Si-CH₃-terminated amorphous SiO₂ (4.1 groups per nm²), tetrakis(ethylmethylamido)hafnium adsorbed, 1.45 nm² cell by r2SCAN+rVV10 (remark: one patch of a glass that a learned potential made; the slab may have a lower form) → shortest H_mol···H_surf contact 2.14 Å, Bader charge of the adsorbate 0.02 e
non-crystalline Si₃N₄ with 4.3 surface NH₂ and 4.3 surface NH per square nanometer, bis(cyclopentadienyl)nickel adsorbed, 1.16 nm² cell by r2SCAN+rVV10 (remark: one patch of a glass that a learned potential made; the slab has a lower form) → shortest H_mol···H_surf contact 2.15 Å, Bader charge of the adsorbate -0.01 e
W(110) (clean surface), H2O adsorbed on a full inhibitor layer of 1,3-dimethylimidazol-2-ylidene (bound by IMe → C5H7N2* + ½ H2; 3.4 per nm²), 1.48 nm² cell by r2SCAN+rVV10 → shortest H_mol···H_surf contact 1.91 Å, Bader charge of the adsorbate -0.06 e
hydrogen-terminated 4H-SiC(0001) surface with one H bonded to each topmost Si, methoxo(methyl)bis(methylcyclopentadienyl)hafnium adsorbed, 0.98 nm² cell by r2SCAN+rVV10 (remark: on the hexagonally stacked one of this polytype's two terraces) → shortest H_mol···H_surf contact 2.17 Å, Bader charge of the adsorbate -0.02 e
Mo(110) (clean surface), H2 adsorbed on a full inhibitor layer of trimethylamine (bound by NMe3 → C3H8N* + ½ H2; 3.3 per nm²), 1.54 nm² cell by r2SCAN+rVV10 → shortest H_mol···H_surf contact 2.67 Å, Bader charge of the adsorbate -0.03 e
θ-TaN(0001), with a full layer of NH in the places of the next N, tetrakis(dimethylamido)hafnium adsorbed, 0.89 nm² cell by r2SCAN+rVV10 (remark: a structure isn't fully relaxed) → shortest H_mol···H_surf contact 2.03 Å, Bader charge of the adsorbate 0.01 e
Co(0001) (clean surface), H2 adsorbed on a full inhibitor layer of 3-hexyne (bound by hexyne → C6H9* + ½ H2; 3.4 per nm²), 1.47 nm² cell by r2SCAN+rVV10 → shortest H_mol···H_surf contact 2.65 Å, Bader charge of the adsorbate 0.00 e
H-terminated Si(110) (one H per top-layer Si atom), tricarbonyl(2,3-dimethylbutadiene)ruthenium adsorbed, 1.25 nm² cell by r2SCAN+rVV10 → shortest H_mol···H_surf contact 2.30 Å
TiN(111) with a complete layer of O on the next layer's N sites and H on every third O, carrying the product of O-H* + MoF₆ → O-MoF₅* + HF, H2 adsorbed, 0.93 nm² cell by r2SCAN+rVV10 → shortest H_mol···H_surf contact 2.06 Å, Bader charge of the adsorbate 0.01 e
amorphous InGaZnO4 with 6.9 OH per nm², carrying the product of O-H* + MoOCl4 → O-MoOCl3* + HCl, H2 adsorbed, 1.16 nm² cell by r2SCAN+rVV10 (remark: one patch of a glass that a learned potential made; the precursor's own reaction is doubtful; the reference surface relaxed to a lower form; the slab has a lower form) → shortest H_mol···H_surf contact 2.16 Å, Bader charge of the adsorbate 0.01 e